Computed values

Crystal, Symmetry, Case, Theory, Remark, Result
Te₂SO₉, "Cmmm, no. 65", -, DFT-PBEsol, doubtful, DOS near E_F (about ±0.4 eV) 0.256 states/eV per atom
TaW₃S₇Se, "P3m1, no. 156", -, DFT (LDA), -, DOS near E_F (about ±0.4 eV) 0.196 states/eV per atom
PdAu2In3, Cmmm, -1% biaxial strain in the (100) plane, DFT-PBEsol, doubtful, DOS near E_F (about ±0.4 eV) 0.368 states/eV per atom; strain energy E_s 1.536 meV atom⁻¹
tin, "P6/mmm, no. 191", -, DFT-PBEsol, -, DOS near E_F (about ±0.4 eV) 0.508 states/eV per atom
ScRh₃Co₃P₄, "Pm, no. 6", uniaxial strain ∥ [010]: -1.2%, DFT (LDA), -, DOS near E_F (about ±0.4 eV) 0.589 states/eV per atom
HfPd₃, "R-3m, no. 166", -, DFT-r2SCAN, -, DOS near E_F (about ±0.4 eV) 0.200 states/eV per atom
CoFeCr₄S₈, "F-43m, no. 216", -, DFT-PBEsol, not the ground state; doubtful, DOS near E_F (about ±0.4 eV) 0.609 states/eV per atom; spin polarization near the Fermi level 4.75 %; maximum local spin moment 2.631 μB
MoFe₂Al, "I4/mmm, no. 139", biaxially strained by -3% in the (001) plane, DFT-r2SCAN, -, DOS near E_F (about ±0.4 eV) 0.578 states/eV per atom; maximum local spin moment 2.240 μB; strain energy E_s 20.42 meV atom⁻¹; average in-plane stress (σ_xx + σ_yy)/2 (tensile > 0) -7.347 GPa
ordered CuZnAs₀.₂₅P₀.₇₅, "P-43m, no. 215", "under biaxial strain of +3% in the (001) plane, other dimensions fixed", DFT (LDA), -, DOS near E_F (about ±0.4 eV) 0.102 states/eV per atom; average in-plane stress (σ_xx + σ_yy)/2 (tensile > 0) 6.018 GPa
MnFeTi₄O₈, "F-43m, no. 216", biaxially strained by -2% in the (001) plane, DFT-PBE, -, DOS near E_F (about ±0.4 eV) 0.583 states/eV per atom; spin polarization near the Fermi level -48.79 %; maximum local spin moment 4.219 μB
ordered PtS₀.₇₅Se₀.₇₅Te₀.₅, "Pm, no. 6", uniaxial strain ∥ [100]: +4.5%, PBE+D3(BJ), -, DOS near E_F (about ±0.4 eV) 0.249 states/eV per atom; strain energy E_s 4.632 meV atom⁻¹; axial stress under uniaxial loading (tensile positive) 1.557 GPa
W2ReO9, Cmmm, -, DFT-PBE, doubtful, DOS near E_F (about ±0.4 eV) 0.155 states/eV per atom
In2TeP, Ama2, -, revPBE, -, DOS near E_F (about ±0.4 eV) 0.253 states/eV per atom
Sn₂Si₄C₃Ge₃, "P3m1, no. 156", biaxially strained by +1.2% in the (0001) plane, rev-vdW-DF2, -, DOS near E_F (about ±0.4 eV) 0.177 states/eV per atom; strain energy E_s 2.196 meV atom⁻¹
ordered SnGe₂Ta₀.₅Nb₁.₅Sb, "I4mm, no. 107", lattice parameters set to Bi₂TaNb₃Ge₄Sb₂ values, WC, -, DOS near E_F (about ±0.4 eV) 0.356 states/eV per atom
HfTi3Ge2Si6, P2, at 3 GPa, DFT-PBE, -, DOS near E_F (about ±0.4 eV) 0.355 states/eV per atom
PdNi6Cu2Sn3, P-3m1, -, DFT-PBEsol, -, DOS near E_F (about ±0.4 eV) 0.564 states/eV per atom
WMo₂ReS₈, "Pmm2, no. 25", uniaxial strain ∥ [100]: +2%, PBE+D3(BJ), -, DOS near E_F (about ±0.4 eV) 0.252 states/eV per atom
Hf₅ZrCN₅, "Cm, no. 8", uniaxial strain ∥ [001]: -1.6%, DFT-r2SCAN, -, DOS near E_F (about ±0.4 eV) 0.272 states/eV per atom; strain energy E_s 3.747 meV atom⁻¹; axial stress under uniaxial loading (tensile positive) -6.576 GPa
TiTaNbCo₉, "Amm2, no. 38", uniaxial strain ∥ [001]: -3%, DFT-PBE, "doubtful: the average over energy may be far from the value at the Fermi level itself, and can even change the other way", DOS near E_F (about ±0.4 eV) 1.170 states/eV per atom
NbW₃Se₈, "Imm2, no. 44", biaxially strained by -1% in the (010) plane, DFT (LDA), doubtful, DOS near E_F (about ±0.4 eV) 0.272 states/eV per atom
La4PbSb2, I-42d, -, RPBE, "doubtful: the average over energy may be far from the value at the Fermi level itself, and can even change the other way", DOS near E_F (about ±0.4 eV) 0.822 states/eV per atom
Pt3Ni4, C2/m, spins alternating (010) planes, DFT-PBEsol, doubtful, DOS near E_F (about ±0.4 eV) 1.920 states/eV per atom
Cu₂FeSSe₂, "P3m1, no. 156", uniaxial strain ∥ [11-20]: +2%, DFT-PBEsol, -, DOS near E_F (about ±0.4 eV) 0.511 states/eV per atom; spin polarization near the Fermi level -13.33 %; maximum local spin moment 2.576 μB; strain energy E_s 0.896 meV atom⁻¹; axial stress under uniaxial loading (tensile positive) 1.107 GPa
TiTaSi4, P21/m, P21/m order with 33% unlike pairs, DFT (LDA), -, DOS near E_F (about ±0.4 eV) 0.399 states/eV per atom; total energy minus that of the P21/m configuration in which 67% of pairs are unlike 0.142 meV atom⁻¹
ordered PdSe₁.₅S₀.₅, "Pc, no. 7", -, rev-vdW-DF2, doubtful, DOS near E_F (about ±0.4 eV) 0.255 states/eV per atom
Hf₂ZrNbO₈, "P-4m2, no. 115", -, DFT-PBE, doubtful, DOS near E_F (about ±0.4 eV) 0.262 states/eV per atom
CuZn₂O₃, "Cm, no. 8", -, DFT-PBEsol, doubtful, DOS near E_F (about ±0.4 eV) 0.493 states/eV per atom; spin polarization near the Fermi level -19.33 %
W₂TiRuO₈, "Cm, no. 8", -, DFT-PBEsol, -, DOS near E_F (about ±0.4 eV) 0.289 states/eV per atom
NbZr₃O₈, "P-4m2, no. 115", under 3 GPa, DFT-PBEsol, doubtful, DOS near E_F (about ±0.4 eV) 0.254 states/eV per atom
WNbSe₂Te₂, "P3m1, no. 156", biaxially strained by -1.6% in the (0001) plane, rev-vdW-DF2, doubtful, DOS near E_F (about ±0.4 eV) 0.510 states/eV per atom
Ti₂NbMoS₈, "C2/m, no. 12", biaxially strained by +1% in the (100) plane, DFT-PBE, -, DOS near E_F (about ±0.4 eV) 0.473 states/eV per atom